Computed values

With ωB97M-V//ωB97X-D3(BJ), we obtain for the gas-phase protolysis Ru(CH3)Cp(CO)2 + HI → Ru(CH3)I(CO)2 + CpH (remark: this method missed its lab check on activation energies) a ΔH‡(298 K) relative to separated reactants on the singlet surface of 110.7 kJ mol⁻¹.
With PBEsol on HSE06 geometries, we obtain for F on O's site next to La on Hf's site in HfO2 [Pca21] (charge +1, spin 1/2, on the O site with 3 Hf at a mean 2.10 Å, about C1 symmetry, nucleus: F with 2 Hf at 2.11 to 2.18 Å and 1 La at 2.46 Å, part of the defect, 3.41 Å from the atom with the most spin) (remark: a lower, rearranged state exists; the electron may be partly the host's own) an atomic spin population (Voronoi partitioning) of 0.000 electrons.
Calculations on Al on Zr's site next to Ti on Hf's site in HfZrO4 [Pc] (polar orthorhombic phase, Hf and Zr in alternate (001) planes, charge 0, spin 1/2, about C1 symmetry, nucleus: Zr with 7 O at 2.03 to 2.30 Å, 3.69 Å from the atom with the most spin) with DD-PBE0 on HSE06 geometries (remark: a lower, rearranged state exists; the isotropic part lacks core polarization) yield a ⁹¹Zr anisotropic hyperfine coupling constant b (A∥ = a + 2b) of 0.14 MHz.
With DFT-PBEsol, we obtain for (Nd, H) co-doped anatase TiO2 (1 Nd_Ti + 1 H_i in 16 f.u.) (most stable ordering found, relaxed to zero stress, space group Pm, a ≤ b in the parent anatase cell, single domain at 0 K, clamped lattice) (remark: the same calculation in r2SCAN+rVV10 missed its lab check) a ⟨ε_s⟩ of 45.2, an a-axis static dielectric constant of 50.6, an ε_b(0) of 57.8 and a static permittivity ε_c of 27.4.
Calculations on the gas-phase dissociation YCl3(PMe3)⁻ → YCl3⁻ + PMe3 with ωB97M-V//ωB97X-D3(BJ) (remark: not checked against measurements) yield a D(0 K) of 0.55 eV.
With PBEsol on r²SCAN geometries, we obtain for the recoil ejection of Al from the surface of uncovered amorphous Al2O3 surface (Al atom 1.23 Å below the topmost atom, with 4 Al-O bonds to the surface, recoil along the outward surface normal, 1.11 nm² cell, 0 K) (remark: not checked against measurements; a learned potential made the glass) an unrelaxed removal energy of neutral Al (all atoms fixed) of 15.28 eV.
Calculations on a Zn atom (neighbours O at 1.92, 1.96 and 1.99 Å; H at 1.61 Å; nearest metal Zn at 2.84 Å; 1.61 Å from the defect) at an O vacancy holding two H (charge 0; as two H on metals; the missing O was bonded to 4 Zn; nearest metals Zn at 1.6 Å, Zn at 2.1 Å, Zn at 2.1 Å, Zn at 2.7 Å and Zn at 3.5 Å) in non-crystalline Ga-Zn oxide of metal composition Ga:Zn = 1:5 with LAK on r²SCAN geometries (remark: such values missed their lab check; a learned potential made the glass; includes a lasting rearrangement of the glass) yield a ⁶⁷Zn quadrupole coupling constant (C_Q) of 14.9 MHz and an asymmetry η_Q of the quadrupole coupling tensor of 0.56.
With harmonic transition-state theory on optB88-vdW//rev-vdW-DF2, we obtain for the reaction Ru(dmbd)(CO)3* → Ru(CH3C(CH2)C(CH2)CH2)(CO)3* + H* on Al-terminated RuAl(100) precovered with 22.3 Ru per nm² (1.61 nm² cell, dmbd: 2,3-dimethylbutadiene) (remark: the same calculation in rev-vdW-DF2 missed its lab check on clean surfaces' barriers; an adsorbed state may be short-lived; it may split as it lands; the search may have missed a lower arrangement of the layer; may be too fast, as any rise to the separated fragments isn't counted) a log₁₀ of the forward rate constant k_f (s⁻¹) at 200 °C of 10.5, a log₁₀ of the forward rate constant k_f (s⁻¹) at 300 °C of 10.9 and a log₁₀ of the forward rate constant k_f (s⁻¹) at 400 °C of 11.3.
Calculations on the reaction SiH2Cl2* → SiHCl2* + H* on Si-terminated MnP-type RhSi(011) (axes b < a < c) precovered with 4.4 CH2CHCH2 per nm² (lateral cell area: 1.58 nm²) with optB88-vdW//rev-vdW-DF2 (remark: the same calculation in rev-vdW-DF2 missed its lab check on clean surfaces' barriers; the layer rearranges into a higher form than its reference, and a lower one may exist; DFT didn't follow the whole path) yield an activation energy from the adsorbed reactant of 1.38 eV, a reverse barrier height, E_b,rev, from products at infinite separation on the surface of 1.50 eV, an apparent activation energy relative to the gas-phase reactant of 0.88 eV and a transition-state energy relative to that on the clean surface, both referenced to the gas phase of 1.36 eV.
Calculations on the reaction O-Ni(acac)* + H2S → O-Ni(SH)* + Hacac (co-reactant's ligand exchange; following O-H* + Ni(acac)2 → O-Ni(acac)* + Hacac; the grafted Ni is bonded to one O and one OH of the surface) on hydroxylated (101) surface of α-cristobalite SiO2, 4.9 OH nm⁻², all single silanols (lateral cell area of 1.63 nm²) with ωB97M-V//r²SCAN+rVV10 (remark: not checked against measurements) yield an energy of adsorption before reaction, with negative values for bound states of -0.54 eV, an energy of reaction between isolated reactants and isolated products of 0.99 eV, an energy of reaction from isolated reactants to isolated products, at the best site identified of 0.89 eV, an energy change from separated reactants to products still adsorbed on the surface of -0.11 eV and an energy of desorption of the gaseous product of 1.09 eV.
With harmonic transition-state theory on RPBE//rev-vdW-DF2, we obtain for SiH3N(CH3)2* → SiH2N(CH3)2* + H* on Br-precovered, Si-terminated Mo3Si(110) (7.4 Br/nm²) (lateral cell area: 1.35 nm²) (remark: getting through the layer probably has a higher barrier; may be too fast, as any rise to the separated fragments isn't counted; the reactant is unbound in this method, so this means little) a log₁₀ of the forward rate constant k_f (s⁻¹) at 200 °C of -14.8, a log₁₀ of the forward rate constant k_f (s⁻¹) at 300 °C of -10.6 and a log₁₀ of the forward rate constant k_f (s⁻¹) at 400 °C of -7.7.
With PW6B95-D3(BJ)//ωB97X-D3(BJ), we obtain for the reactant complex of the gas-phase ligand exchange Ti(CH3CH(CH3)O)4 + Al(CH3)3 → Ti(CH3CH(CH3)O)3(CH3) + Al(CH3CH(CH3)O)(CH3)2 (multiplicity = 1) (remark: not checked against measurements) an enthalpy change from the free reactants at 298 K of -110.3 kJ mol⁻¹.